According to r2SCAN+rVV10//rev-vdW-DF2, the reaction CH3C(O)2CHC(CH)O* → CH3C(O)2CC(CH)O* + H* on Ru(10-15) (remark: not checked against measurements) has a reaction energy (each species adsorbed separately) of -0.36 eV.
At the rev-vdW-DF2 level, decomposition of surface-bound SiH2 to SiH* and H* on Ru/Si-terminated CsCl-type RuSi (110) (remark: not checked against measurements) shows a reaction energy (each species adsorbed separately) of 0.11 eV.
At the rev-vdW-DF2 on r2SCAN+rVV10 geometries level, the reaction Si-O + HCl → Si-Cl + H-O of one molecule with one Si-O bond in organosilicate glass (SiCOH) with one methyl group to three Si (modelled as Si30C10O55H30) (at one 1.63 Å bond picked for a low product, with the attacked Si bonded to 3 O and 1 C, and the leaving O to 2 Si at an angle of 151° to the bond) (remark: the same calculation in r2SCAN+rVV10 missed its lab check on reaction energies; the glass is a bond-switching model) shows a reaction energy (from the free gas and the empty glass, negative if favourable) of -0.35 eV.
At the HSE06-D3(BJ)//r2SCAN+rVV10 level, the reaction O-H* + HfCl4 → O-HfCl3* + HCl on 4H-SiC(0001), with one OH on each top Si atom (0.98 nm² cell) (remark: not checked against measurements; on the hexagonally stacked one of this polytype's two terraces) shows a reaction energy (from the separated reactants to the adsorbed products) of -1.57 eV, a reaction energy (from the separated reactants to the separated products) of -1.18 eV and a desorption energy of the gaseous product of 0.39 eV.
At the optB88-vdW//r2SCAN+rVV10 level, the reaction SiH3(NiPr2) → SiH2(NiPr2)* + H* (SiH3(NiPr2) = (diisopropylamino)silane) at a full inhibitor layer of aniline (bound by aniline → C6H6N* + ½ H2; 5.4 per nm²), less one molecule per cell, on bare Cu(111) (1.48 nm² cell) (remark: not checked against measurements) shows a reaction energy (from the separated reactants to the adsorbed products) of 1.51 eV.
At the optB88-vdW//r2SCAN+rVV10 level, the reaction Hf(OiPr)4 → Hf(OiPr)3* + OiPr* (with further changes of bonds; Hf(OiPr)4 = tetraisopropoxohafnium) on bare C54-phase TiSi2(001) (slab cell with a surface area of 1.57 nm²) (remark: not checked against measurements; other bonds change too; the slab has a lower form) shows a reaction energy (from the separated reactants to the adsorbed products) of -3.86 eV.
At the rev-vdW-DF2//r2SCAN+rVV10 level, the reaction Si(nBu)(OH)3 → C4H11O3Si* + H* (by O-H scission; Si(nBu)(OH)3 = butyltrihydroxysilane) on amorphous HfO2 with 6.7 OH per nm² (1.19 nm² cell) (remark: not checked against measurements; one patch of a glass that a learned potential made; other bonds change too; the product is barely a minimum) shows a reaction energy (from the separated reactants to the adsorbed products) of -1.41 eV.
According to rev-vdW-DF2, *AlH2 + *CuCl → *AlH2Cl + *Cu on Al-terminated θ-phase CuAl2(001) (remark: this method puts whole depositions too far uphill; the surface itself rearranges) has a reaction energy (each species adsorbed separately) of 0.01 eV.
According to ωB97M-V//r2SCAN+rVV10, the reaction O-H* + CoCp(CO)2 → O-Co(CO)2* + CpH (CoCp(CO)2 = dicarbonyl(cyclopentadienyl)cobalt) on methylated amorphous SiO2 with 2.8 Si-CH3/nm² and 1.4 OH/nm² (model of SiOCH) (slab cell with a surface area of 1.45 nm²) (remark: not checked against measurements; one patch of a glass that a learned potential made; the slab may have a lower form) has a reaction energy (from the separated reactants to the adsorbed products) of 0.65 eV.
According to rev-vdW-DF2, the reaction Ru(CH3C(O)CC(CH3)O)(acac)2* → Ru(acac)2* + CH3C(O)CC(CH3)O* on Al-terminated RuAl(100) (acac: acetylacetonate) (remark: this method puts whole depositions too far uphill; close to its periodic image, so may depend on the cell's size) has a reaction energy (each species adsorbed separately) of -1.82 eV.
According to optB88-vdW//rev-vdW-DF2, the reaction CH3CH2CH2CH3* → CH3CH2CH2CH2* + H* on Mo/Si-terminated tetragonal MoSi2(110) (remark: not checked against measurements) has a reaction energy (each species adsorbed separately) of 0.26 eV.
According to rev-vdW-DF2//r2SCAN+rVV10, the etch step *NiCl + *Cl → NiCl2(g) (the Ni is an adatom, and takes Cl from the terrace) on NiAl(110) with 1.1 Cl per nm² on its terrace (A = 0.92 nm² per surface cell) (remark: not checked against measurements) has a reaction energy (to the adsorbed product in its lowest form found) of -0.14 eV.